We ran r²SCAN+rVV10 on the reaction Hf* + NbF5(g) → [1 Nb in Hf's place, with 1 F adsorbed]* + HfF4(g) at a top Hf atom (originally bonded to 5 O) on a-HfO2 surface, no adsorbates (surface area of 1.19 nm² per cell) (remark: not checked against measurements; one patch of a glass that a learned potential made) and found that its reaction energy of the conversion is -1.20 eV.